At the DFT-r2SCAN level, Ca4Sn5Ge2 in P2/m shows a heat of formation of -0.52 eV/atom.